* Ti4InSbN2 (P-6m2): HSE06 hybrid DFT density of electronic states g(E) within roughly 0.4 eV on either side of the Fermi level 0.438 states/eV per atom
* Pd₄Ag₂Cu₃ (C2/m, #12), neutral H interstitial (Hᵢ), 36-atom cell: HSEsol density of electronic states g(E) within roughly 0.4 eV on either side of the Fermi level 0.236 states/eV per atom
* Cu₃GaAl₂Se₆ (C2, #5), S atom occupying a Se lattice site (SSe) (site 4 of 6), 1 in 12: r2SCAN meta-GGA lattice parameter along the a axis 7.886 Å, length of lattice vector b 11.01 Å, unit-cell edge length c 12.46 Å, average nearest-neighbor distance at the 4-coordinate dopant site 2.294 Å, change in cell volume per atom -1.326 %
* Sr3Cd4La (P4/mmm): DFT (PBEsol) density of electronic states g(E) within roughly 0.4 eV on either side of the Fermi level 0.784 states/eV per atom
* RhPt3Al4 (R3), neutral Rh-on-Pt antisite, 32-atom cell, from the pure elements: r2SCAN+SOC (remark: doubtful: it includes the strain energy of another functional's geometry) formation energy 0.20 eV
* VMoSb₄ (Cm, #8), Re atom occupying a Mo lattice site (Re_Mo), 1 in 6: r2SCAN meta-GGA lattice parameter along the a axis 10.04 Å, length of lattice vector b 3.621 Å, unit-cell edge length c 8.098 Å, average nearest-neighbor distance at the 9-coordinate dopant site 2.863 Å, change in cell volume per atom -0.279 %
* CuCdAlS₃ (Cm, #8), (0 1 0) slab, 5.7 Å film: DFT (PBEsol) surface energy 0.54 J/m^2
* Al₄SeS₅ (Cm, #8): LMBJ effective mass of electrons 0.67 m0